Crystal & Space group & Method & Result \\
\hline
InPt4Dy & F-43m, #216 & DFT (r2SCAN) & unscreened intraband plasma energy 3.72 eV; lowest plasmon energy 13.12 eV; solar absorptance of an opaque sample 42 %; luminous transmittance of a 10 nm thick film 15 %; absorptive part ε2 of the interband dielectric function averaged from 800 to 2500 nm 37 \\
Hf2BaLiF11 & I4/m, #87 & DFT (r2SCAN) & conduction-band density-of-states effective mass 6.2 m0; effective conduction band density of states (300 K) 3.9e+20 cm^-3; ΔE to next CB 0.01 eV; mh 9.4 m0; density of states effective mass of holes 11 m0; effective density of states at the valence band edge at 300 K 9.2e+20 cm^-3 \\
NpFr4O5 & I4, #79 & r2SCAN+U & calculated lowest direct bandgap 2.24 eV; calculated band gap with SOC 1.75 eV \\
HgCaBr2 & R-3m, #166 & r2SCAN+rVV10 & hole eff. mass (ab plane) 1.2 m0; mh* (∥ c) 20 m0 \\
NaCs2Se2 & C2/m, #12 & r2SCAN+rVV10 & ΔEf -1.2 eV per atom \\
AuPd6Ba2P & C2/m, #12 & hybrid DFT (HSE06) & calculated E_gap 0.0 eV \\
LiOsO3 (lithium osmate) & R-3c, #167 & DFT (r2SCAN) & E_above_hull 7 meV per atom; cohesive energy (E_coh) 5.15 eV per atom; mass per unit volume 8.25 g/cc; E_form (SOC) -1.516 eV per atom \\
Ga8Al & P-1 & DFT (r2SCAN) & imaginary part of the dielectric constant due to interband transitions at 0.5 eV 166; imaginary part of the dielectric constant due to interband transitions at 0.75 eV 88; imaginary part of the dielectric constant due to interband transitions at 1 eV 65; imaginary part of the dielectric constant due to interband transitions at 1.25 eV 53; imaginary part of the dielectric constant due to interband transitions at 1.5 eV 46; imaginary part of the dielectric constant due to interband transitions at 2 eV 32 \\
LiTaAs2O6 & C2 & r2SCAN shifted to the HSE06 gap & n∞ 1.95; high-frequency dielectric constant 3.82; real part of the complex refractive index at 589 nm 2.00; birefringence Δn at long wavelengths 0.168; birefringence (λ = 589 nm) 0.187; Abbe value 30 \\
Sn2Ta & Fddd, #70 & DFT (r2SCAN) & maximum ρλ over the transport axes 24.4 ×10⁻¹⁶ Ω m² \\
Cr2LaSr3O8 & Amm2, #38 & r2SCAN+U & closest Cr–O contact distance 1.88 angstrom; closest La–O contact distance 2.38 angstrom; closest Sr–O contact distance 2.46 angstrom \\
ZrAu2Cs2Te4 & C222, #21 & r2SCAN+rVV10 shifted to the HSE06 gap & n∞ 2.69; high-frequency dielectric constant 7.26; real part of the complex refractive index at 589 nm 3.19; birefringence Δn at long wavelengths 0.101; birefringence (λ = 589 nm) 0.106; photon energy hν at the 1 per micron onset of direct absorption 2.22 eV \\
CuFr4Si2O7 & P-1, #2 & r2SCAN shifted to the HSE06 gap & n∞ 1.67; high-frequency dielectric constant 2.80; real part of the complex refractive index at 589 nm 1.69; birefringence Δn at long wavelengths 0.063; birefringence (λ = 589 nm) 0.074; Abbe value 48 \\
MnYSr2S5 & Cmc21, #36 & hybrid DFT (HSE06) & calculated E_gap 0.8 eV \\
AlPtPd & Pnma, #62 & DFT (r2SCAN) & volume 14 A^3/atom \\
CaTlO2Br & P21/m, #11 & hybrid DFT (HSE06) & calculated lowest direct bandgap 3.33 eV; calculated band gap with SOC 2.81 eV; calculated direct gap Eg,dir with spin-orbit coupling included 3.32 eV \\